compound & space group & case & method & remark & result \\
\hline
the reaction Ti(C2H5)CpCl2* → TiCpCl2* + C2H5* on Al-terminated Al3Ti(110) & - & - & harmonic transition-state theory on rev-vdW-DF2 & this method missed its lab check on barriers; no saddle was found on the path & log10 of the backward rate constant in s⁻¹ (300 °C, per site at unit coverages) 4.1 \\
trigonal Pt$_2$Al$_3$ & P$\bar{3}$m1 & free-standing 0.8 nm thick (10-10) film, 7 atomic layers, both faces Al-terminated, 300 K, current along [0001] & r²SCAN & not checked against measurements & ballistic conductance per width (Fermi level shifted by -0.2 eV) 2.47 G₀/nm; ballistic conductance per width (Fermi level shifted by -0.1 eV) 2.40 G₀/nm; ballistic conductance per width (Fermi level shifted by +0.1 eV) 2.29 G₀/nm; ballistic conductance per width (Fermi level shifted by +0.2 eV) 2.61 G₀/nm \\
wurtzite aluminium nitride & - & Cr at the Al position ($\mathrm{Cr_{Al}}$), charge -2, spin 5/2, about C3v symmetry, nucleus: Cr with 4 N at 2.13 to 2.15 Å, part of the defect and with the most spin & DD-PBE0 on HSE06 geometries & not checked against measurements & quadrupole coupling eQVzz/h of ⁵³Cr 2.62 MHz \\
product complex for the gas-phase ligand-exchange reaction NbH$_3$F$_2$ + SiH$_4$ → NbH$_4$F + SiH$_3$F & - & singlet & ωB97X-D3(BJ) & - & entropy at 298 K and 1 bar relative to the separated reactants -144.3 J/(mol K); Nb-Si distance (additional bond between the two reactants) 2.55 Å; Nb-Si Mayer bond order (additional bond between the two reactants) 0.63; Nb-H distance (shorter additional bond between the two reactants) 1.94 Å; Nb-H Mayer bond order (shorter additional bond between the two reactants) 0.34; Nb-H distance (longer additional bond between the two reactants) 2.13 Å \\
β-Si3N4(0001) with 6.0 NH2 and 6.0 NH per nm², after 6.0 exchanges per nm² of NH2 for Cl & - & one impact of a neutral 50 eV Ar atom, incident along the normal, aimed at a point 0.1 Å from the highest Si atom, on a line that passes 1.00 Å from Cl 1.7 Å above the top and 0.10 Å from Si 0.1 Å below the top, slab at 0 K, depths below the host's highest atom, negative above it & r2SCAN molecular dynamics & one trajectory, not a mean & distance from the projectile to its nearest atom (at 32.1 fs) 1.97 Å; distance from the projectile to its nearest atom (at 72.7 fs) 2.40 Å; distance from the projectile to its nearest atom (at 125.9 fs) 2.34 Å; distance from the projectile to its nearest atom (at 191.3 fs) 3.25 Å; distance from the projectile to its nearest atom (at 238.8 fs) 3.86 Å \\
copper on Si sites in the tetragonal WSi$_2$(110) / N-terminated TiN(111) coincidence interface & - & one solute atom per 0.71 nm², matched at 4:9 surface cells, rotated by 0.2°, TiN strained by 1.2% and 0.4% & r²SCAN & this method missed its lab check; an idealized interface, with no sites tried inside the TiN; the fracture surfaces are metastable & Rice-Wang change in the work of separation per solute atom (negative if embrittling) (solute on the WSi2 fracture surface) -0.18 eV; change in the work of separation per area (solute on the WSi2 fracture surface) -0.04 J/m² \\
gas-phase conversion of B(CH$_3$)$_2$(OCH$_3$) to B(CH$_3$)(OCH$_3$)$_2$ via protonolysis by CH$_3$OH with release of CH$_4$ & - & - & PBE0-D3(BJ)//ωB97X-D3(BJ) & the same calculation in ωB97M-V missed its lab check on activation energies & activation enthalpy at 298 K (from separated reactants, singlet path) 106.2 kJ/mol \\
amorphous Al$_2$SiO$_5$ network & - & reaction Si-O + HCl → Si-Cl + H-O of one molecule with one Si-O bond, at one 1.57 Å bond picked for a low transition state, with the attacked Si bonded to 4 O, and the leaving O to 1 Si and 1 Al at an angle of 134° to the bond & rev-vdW-DF2 on r2SCAN+rVV10 geometries & barely checked against measurements; a learned potential made the glass; probably about 0.2 eV too low, to judge by coupled cluster on molecules; the search is unsure in glasses with a metal; the attacked bond doesn't fully break; includes a lasting rearrangement of the glass & transition-state energy (relative to the free gas and the empty glass) 1.07 eV \\